Calculated properties

With r2SCAN on r2SCAN+rVV10 geometries, we obtain for a surface Zr atom (bonded to 6 O, and to O of the adsorbate; 1.7 Å below the adsorbate-free surface's top heavy atom) beside intact adsorbed MeOH on hydroxyl-covered monoclinic ZrO2(-111) with a bridging OH density of 4.5 × 10¹⁴ cm⁻² (0.75 nm⁻² coverage) (remark: a bond of the surface opens) a Zr Bader charge (ground state) of 2.65 e and a final-state partial charge on Zr from Bader analysis, including the charge of the core hole of 2.69 e.